First-principles data

compound & space group & case & measured & functional & result \\
\hline
rhombohedral Ga5N2PAs2 & R3m & - & - & HSEsol & computed electronic band gap 0.00 eV \\
monoclinic AgInSeTe & Cc & - & - & PBEsol & bulk modulus B 49 GPa \\
chalcopyrite zinc germanium phosphide & I-42d & - & density = 4.17 g/cm³ (chalcopyrite), a = 5.465, c = 10.708 Å (chalcopyrite, single crystal) & HSE06 & theoretical density 4.125 g cm⁻³; nearest-neighbor distance averaged over all atoms 2.344 Å; unit-cell parameter a 5.474 Å; c-axis length 10.74 Å; average nearest-neighbor distance at the 4-coordinate P site 2.356 Å \\
tetragonal CdSiN2 & I-42d & at 10 GPa & - & HSE06+BSE & index of refraction n at a wavelength of 589 nm accounting for electron-hole attraction 2.333 \\